CaPbTi<sub>2</sub>O<sub>6</sub> [Pmm2, #25] | PBE0 | computed bandgap energy: 4.73 eV
MgAgP [Pnma, #62] | HSE (remark: doubtful: the step to a band edge, which was taken from another method's bands, may not hold here) | computed bandgap energy: 0.00 eV
Ge2BiSbTe5 [R3m] | LDA (remark: doubtful: the gap is so narrow that the bands may be crossed or inverted) | computed bandgap energy: 0.13 eV
TiSiC<sub>2</sub> [R3m, #160], +2% (0001) biaxial strain | GW (G₀W₀@PBEsol) | computed bandgap energy: 1.86 eV
HfCu<sub>3</sub>O<sub>4</sub> [P2/m, #10], external pressure of 1.5 GPa | HSE | computed bandgap energy: 1.91 eV
La<sub>3</sub>GdPt<sub>4</sub>Bi<sub>4</sub> [P-43m, #215] | GGA-PBE | computed bandgap energy: 0.00 eV
anatase titanium(IV) oxide, external pressure of 12 GPa | GW (G₀W₀@PBE) | computed bandgap energy: 3.46 eV [lab value: TiO2 (anatase, I41/amd) at ambient pressure: band gap = 3.2 eV (bulk value)]
Cs2SnPbCl6 [P4/mmm], +2% biaxial strain in the (001) plane | GGA-PBE | computed bandgap energy: 1.39 eV